Simulation summary

Cr on S's site in free-standing monolayer 2H-MoS2 by rev-vdW-DF2 (remark: a lower bound, as the guest's own compounds aren't counted; not checked against measurements) → formation energy of the neutral defect under Mo-rich conditions, with μ_Cr referenced to bcc Cr 2.91 eV, formation energy of the neutral defect under S-rich conditions, with μ_Cr referenced to bcc Cr 4.25 eV
surface decomposition of SiBrCl2* to SiCl2* + Br* on the Si termination of Mo3Si(110) by harmonic transition-state theory on r2SCAN+rVV10//rev-vdW-DF2 (remark: the same calculation in rev-vdW-DF2 missed its lab check on barriers) → decadic logarithm of the forward rate coefficient in s⁻¹ at 200 °C 10.2, decadic logarithm of the forward rate coefficient in s⁻¹ at 300 °C 10.6, decadic logarithm of the forward rate coefficient in s⁻¹ at 400 °C 11.0, common logarithm of the rate constant of the back reaction in s⁻¹ per site, at 300 °C and unit coverages 10.7
amorphous Ga-Zn oxide (Ga:Zn = 1:5), O atom (neighbours Ga at 1.85 Å (which has 3 O), Ga at 1.88 Å (4 O), Zn at 1.93 Å (4 O); 3.45 Å from the defect) at an O vacancy (charge +1; the missing O was bonded to 1 Ga and 2 Zn; nearest metals Ga at 1.8 Å, Zn at 2.0 Å, Zn at 2.7 Å, Zn at 2.8 Å and Zn at 2.8 Å) by HSE06 on r2SCAN geometries (remark: not checked against measurements; a learned potential made the glass; this form is never the stable one in HSE06) → ¹⁷O isotropic hfcc -39.3 MHz, smallest-magnitude ¹⁷O A-tensor principal component -29.8 MHz, principal ¹⁷O HFCC (middle in magnitude) -30.1 MHz, largest-magnitude principal value of the ¹⁷O hyperfine tensor -58.0 MHz
bare copper(111), reaction SiH3(NSi2H6) → SiH3* + NSi2H6*, supercell area of 0.88 nm² by RPBE//r2SCAN+rVV10 (remark: not checked against measurements) → reaction energy from the separated reactants to the adsorbed products 1.37 eV
silicon atom replacing hafnium in a free-standing 1T-HfS2 monolayer by rev-vdW-DF2 (remark: not checked against measurements) → formation energy when neutral (from diamond-structure Si and hcp Hf) 3.94 eV
amorphous In-Ga-Zn-O (In:Ga:Zn = 4:2:3), O atom (neighbours Ga at 1.81 Å (which has 3 O), Zn at 1.98 Å (4 O), In at 2.11 Å (5 O); 3.19 Å from the defect) at an O vacancy (charge +1; the missing O was bonded to 1 In, 1 Ga and 1 Zn; nearest metals Ga at 1.9 Å, Zn at 2.4 Å, In at 2.5 Å, Zn at 2.9 Å and In at 3.5 Å) by r²SCAN (remark: not checked against measurements; a learned potential made the glass; it may ionize in a larger cell; this form is never the stable one in HSE06) → ¹⁷O isotropic hfcc -62.9 MHz, smallest-magnitude ¹⁷O A-tensor principal component -52.4 MHz, principal ¹⁷O HFCC (middle in magnitude) -53.0 MHz, largest-magnitude principal value of the ¹⁷O hyperfine tensor -83.3 MHz
gas-phase reaction between MoO2Br2 and Si2H6 yielding the addition product MoO(SiH3O)(SiH3)Br2 by transition-state theory with Eckart tunneling on ωB97M-V//ωB97X-D3(BJ) (remark: not checked against measurements; may be far slower at low pressure) → log10 of the high-pressure-limit rate constant (cm³ molecule⁻¹ s⁻¹) at 100 °C -34.4, log10 of the high-pressure-limit rate constant (cm³ molecule⁻¹ s⁻¹) at 200 °C -30.4, log10 of the high-pressure-limit rate constant (cm³ molecule⁻¹ s⁻¹) at 300 °C -27.7, log10 of the high-pressure-limit rate constant (cm³ molecule⁻¹ s⁻¹) at 400 °C -25.8
gas-phase reaction TaBr5 + H2O → TaBr4(OH) + HBr by transition-state theory on CCSD(T)//PBE0-D3(BJ) (remark: not checked against measurements; the barrier from the reactants' complex may be much higher) → decadic logarithm of the rate per molecule (s⁻¹) at T = 200 °C with 100 Pa of the co-reactant 1.3, decadic logarithm of the rate per molecule (s⁻¹) at T = 300 °C with 100 Pa of the co-reactant 1.5, decadic logarithm of the rate per molecule (s⁻¹) at T = 400 °C with 100 Pa of the co-reactant 1.7
gas-phase reaction TaF5(OMe2) → TaF5 + Me2O by CCSD(T)//PBE0-D3(BJ) (remark: not checked against measurements) → bond dissociation enthalpy at 298 K 113.9 kJ mol⁻¹
gaseous ZnH(hmds), name: (bis(trimethylsilyl)amido)hydridozinc by PBE0-D3(BJ)//ωB97X-D3(BJ) (remark: not checked against measurements) → ionization energy without geometry relaxation 8.23 eV, adiabatic ionization energy 7.85 eV
Zn/Hf co-substituted wurtzite AlN with cation-site fractions of 8.33% Zn and 8.33% Hf, (0001) film, equibiaxial strain +2%, one SQS realization, cell contents Al40Zn4Hf4N48 by r2SCAN+rVV10 (remark: this method missed its lab check) → optical dielectric constant normal to the c-axis 4.65, extraordinary component of the high-frequency dielectric tensor, E ∥ c 4.91
hydroxylated m-ZrO2(-111) with 4.5 bridging OH/nm², reaction C4H9S* + H2 → BuSH + H* at a full inhibitor layer of butanethiol (bound by BuSH + OH* → C4H9S* + H2O; 3.0 per nm²), surface cell area 1.33 nm², p = 10 Pa by transition-state theory on r2SCAN+rVV10 (remark: this method missed its lab check on layers' densities and losses; a higher saddle may lie on the way; the loss may only thin the layer; the reference surface relaxed to a lower form; the surface rearranged as it relaxed) → lg(r_net / s⁻¹) per site, competing pathways excluded, T = 150 °C -14.3, lg(r_net / s⁻¹) per site, competing pathways excluded, T = 250 °C -10.0, lg(r_net / s⁻¹) per site, competing pathways excluded, T = 350 °C -7.2, lg(r_net / s⁻¹) per site, competing pathways excluded, T = 450 °C -5.1